Calculated properties

HSEsol gives In2Ni3W (#123) a volume per atom of 13.9 Å3/atom.